According to r²SCAN+rVV10, a (1-11)-oriented surface of triclinic Bi(N3)3 [No. 2] has a surface formation energy of 0.35 J/m^2.